compound; space group; functional; worst-axis resistivity scaling figure of merit ρ_0 × λ [×10⁻¹⁶ Ω m²]
Tb3CuAl3Ge2; P-62m; DFT-r2SCAN; 28.6